Simulation summary

CsBrCl2 in P63/mmc, +3% biaxial strain in the (0001) plane, other dimensions held by vdW-DF => theoretical smallest direct gap 2.178 eV
AgNdSeTe in R-3m by GAM => magnetic moment 0.75 μB per atom